{"formula": "Pm2RuGa3", "sg": "P63/mmc", "case": "U: 5, valence: 3", "xc": "r²SCAN+U, with Pm³⁺ and U = 5 eV", "position of the highest filled 4f level by r2SCAN+U [eV]": -6.3, "position of the lowest empty 4f level by r2SCAN+U [eV]": 1.5}